Calculated properties

| Formula | Case | Functional | Remark | Lower limit of log10 of the uptake rate on Ru(0001) over that on SiO2 (150 °C) | Lower limit of log10 of the uptake rate on Ru(0001) over that on SiO2 (250 °C) | Upper limit of log10 of the uptake rate on Ru(0001) over that on SiO2 (150 °C) | Upper limit of log10 of the uptake rate on Ru(0001) over that on SiO2 (250 °C) |
|---|---|---|---|---|---|---|---|
| clean Ru(0001) vs. amorphous SiO2 with 4.1 OH/nm² | initial uptake of (benzene)(1,3-cyclohexadiene)ruthenium after the inhibitor (dimethylamino)trimethylsilane (100 Pa; a full layer wherever it stays), gas-phase precursor at a pressure of 10 Pa | transition-state theory on r2SCAN+rVV10 (no better than guessing on published processes) | this method missed its lab check on sticking probabilities; first steps on ideal surfaces, not a film's selectivity; one patch of a glass that a learned potential made; the limits are for a further step that takes 1 s or no time; the slab has a lower form; this approach missed its lab check on selectivity; uptake on Ru(0001) may be too high; uptake on SiO2 is rough | 39.9 | 33.3 | 48.5 | 42.9 |